crystal  case  method  remark  result
free-standing HfO<sub>2</sub> slab (parent phase: polar orthorhombic Pca21, orientation: (011), cation layers: 8)  polar c axis, NH<sub>2</sub>⁻ groups added to the positive face and H⁺ ions to the negative face, 1 of each per 37 Å² surface cell  r2SCAN+rVV10  not checked against measurements; rough, as the bare film leaves this phase  reaction energy relative to the bare film per pair of charges added to the surfaces, with uptake of NH<sub>3</sub> (negative if favorable) -0.864 eV
free-standing ZrO<sub>2</sub> slab (parent phase: polar orthorhombic Pca21, orientation: (011), cation layers: 8)  polar c axis, 38 Å² surface cell with 3 H<sub>2</sub>O adsorbed per face and 1 H⁺ moved from the P+ face to the P− face  PBEsol on r2SCAN+rVV10 geometries  not checked against measurements; rough, as the bare film leaves this phase  cumulative H<sub>2</sub>O adsorption energy per cell on the initially bare film (negative if energetically favoured) -6.705 eV